rev-vdW-DF2 run on Al(CH3)2Cp adsorbed on Al-terminated RuAl(100) finished: adsorption-induced change in zero-point energy = -0.05 eV, net charge of the adsorbed species by Bader analysis = -1.65 e, work function shift on adsorption at 1 adsorbate per 1.07 nm² = 0.16 eV, upper end of the adsorbate's harmonic vibrational spectrum = 3082 cm⁻¹
transition-state theory on ωB97M-V//r²SCAN+rVV10 run on amorphous SiO2 with 4.1 OH per nm², reaction O-[C3H9Si]* + Ru(dmpd)2 → O-Ru(dmpd)* + [C3H9Si]dmpd (Ru(dmpd)2 = bis(2,4-dimethylpentadienyl)ruthenium) at a full inhibitor layer of (dimethylamino)trimethylsilane (bound by SiMe3(NMe2) + H* → SiC3H9* + C2H7N; 2.8 per nm²), less one molecule per cell,, 1.45 nm² cell, gas at 10 Pa (remark: not checked against measurements; from a constrained structure, not a true saddle; one patch of a glass that a learned potential made; the final products' energy is unknown; the slab has a lower form; with estimated vibrations) finished: log10(r_net / s⁻¹) per site at 150 °C, competing reactions neglected = -25.5, log10(r_net / s⁻¹) per site at 250 °C, competing reactions neglected = -20.9, log10(r_net / s⁻¹) per site at 350 °C, competing reactions neglected = -17.7